At the HSE level, interstitial Mn in ZrSiO4 in I41/amd (in the lowest form on its migration path) (remark: not checked against measurements) shows a relaxation volume in charge state 0 of 14.5 Å^3.

According to r²SCAN, the V_Ti–Ar complex in orthorhombic TiSi2 in Cmcm, #63 (Ar next to 10 Si and 2 Ti) (remark: rough, from a coarse k-mesh) has a V_rel of 15.7 Å^3.

At the DD-r2SCAN level, a C–Ga defect pair (C_O–Ga_Hf) in ordered Hf0.5Zr0.5O2 in Pc, #7 (an ordered alloy, in its lowest form at each charge) (remark: not checked against measurements) shows a relaxation volume ΔV_rel of the -3 charge state, Fermi energy at the valence band edge of 10.1 Å^3, a relaxation volume for q = -3, E_F at the CBM of 3.6 Å^3, a ∂E^f/∂ε_biax, (001) plane, tensile ε > 0, q = -3, E_F = VBM of -139 meV/% and a strain coefficient of the formation energy for uniaxial stress along [100], tension positive, charge state q = -3, E_F = VBM of 35 meV/%.

At the HSE level, a Hf–Sc defect pair (Hf_Al–Sc_Al) in wurtzite AlN in P6_3mc, #186 (in its lowest form at each charge) (remark: not checked against measurements) shows a relaxation volume ΔV_rel of the -1 charge state, Fermi energy at the valence band edge of 17.0 Å^3, a relaxation volume for q = -1, E_F at the CBM of 10.0 Å^3, a ∂E^f/∂ε_biax, (001) plane, tensile ε > 0, q = -1, E_F = VBM of -587 meV/%, a lowest slope of formation energy vs. tensile strain among defect orientations, uniaxial stress along [100], charge -1, Fermi level at the valence band maximum of -211 meV/% and a max ∂E_form/∂ε for [100] uniaxial stress, tension positive, maximum taken over orientations, charge state q = -1, ε_F = VBM of -207 meV/%.

At the r²SCAN level, a S-for-C substitution paired with a vanadium-for-Si substitution in 4H-SiC (in its lowest form at each charge) (remark: not checked against measurements) shows a relaxation volume ΔV_rel of the +2 charge state, Fermi energy at the valence band edge of 11.7 Å^3, a relaxation volume for q = +2, E_F at the CBM of 12.5 Å^3, a ∂E^f/∂ε_biax, (001) plane, tensile ε > 0, q = +2, E_F = VBM of -490 meV/%, a lowest slope of formation energy vs. tensile strain among defect orientations, uniaxial stress along [100], charge +2, Fermi level at the valence band maximum of -197 meV/% and a max ∂E_form/∂ε for [100] uniaxial stress, tension positive, maximum taken over orientations, charge state q = +2, ε_F = VBM of -194 meV/%.

At the DD-r2SCAN level, P on Si's site next to P on Si's site in HfSiO4 in I41/amd (in its lowest form at each charge) (remark: the pair may not be bound; not checked against measurements) shows a relaxation volume ΔV_rel of the -2 charge state, Fermi energy at the valence band edge of 8.1 Å^3, a relaxation volume for q = -2, E_F at the CBM of 0.3 Å^3, a ∂E^f/∂ε_biax, (001) plane, tensile ε > 0, q = -2, E_F = VBM of -142 meV/%, a lowest slope of formation energy vs. tensile strain among defect orientations, uniaxial stress along [100], charge -2, Fermi level at the valence band maximum of -77 meV/% and a max ∂E_form/∂ε for [100] uniaxial stress, tension positive, maximum taken over orientations, charge state q = -2, ε_F = VBM of -58 meV/%.

At the DD-r2SCAN level, Al on Sc's site next to F on O's site in cubic Sc2O3 in Ia-3 (in its lowest form at each charge) (remark: not checked against measurements) shows a relaxation volume ΔV_rel of the +1 charge state, Fermi energy at the valence band edge of -6.9 Å^3, a relaxation volume for q = +1, E_F at the CBM of -5.6 Å^3, a (dE_f/dε_∥)_min over orientations, (001) biaxial strain, tension positive, q = +1, E_F = E_VBM of 67 meV/%, a biaxial strain coefficient of the defect formation energy ((001) plane, tensile positive), highest value over all orientations, charge state +1, Fermi energy at the valence-band edge of 107 meV/%, a lowest slope of formation energy vs. tensile strain among defect orientations, uniaxial stress along [110], charge +1, Fermi level at the valence band maximum of 12 meV/% and a max ∂E_form/∂ε for [110] uniaxial stress, tension positive, maximum taken over orientations, charge state q = +1, ε_F = VBM of 66 meV/%.

At the HSE level, an interstitial Sb atom (Sb_i) in zinc-blende InP (in the lowest form on its migration path) (remark: a rival form or path lies close; the same calculation in r2SCAN missed its lab check) shows a relaxation volume ΔV_rel of the +3 charge state, Fermi energy at the valence band edge of 40.5 Å^3 and a relaxation volume for q = +3, E_F at the CBM of 83.1 Å^3.